Simulation summary

* MgCd4S2Te3 (space group R3m): PBEsol+D3(BJ) enthalpy of formation -0.5 eV per atom
* Ga2In2As2PSb (space group P2): HSE enthalpy of formation -0.3 eV per atom
* HfTaNbCu (space group F-43m): SevenNet-l3i5 (machine-learned potential) enthalpy of formation 0.1 eV per atom
* Ba2BO3Br (space group P321): r²SCAN enthalpy of formation -2.9 eV per atom
* HgBe3S2Te2 (space group R3m): optB88-vdW (remark: doubtful: it includes the strain energy of another functional's geometry) enthalpy of formation -0.6 eV per atom
* CuBO2 (space group C2/c): r2SCAN+D3(BJ) enthalpy of formation -1.6 eV per atom
* HfMoPt4 (space group Pmmm): PET-MAD-S 1.6 (machine-learned potential) enthalpy of formation -0.7 eV per atom
* In3AlSb2As2 (space group C2): HSE enthalpy of formation -0.3 eV per atom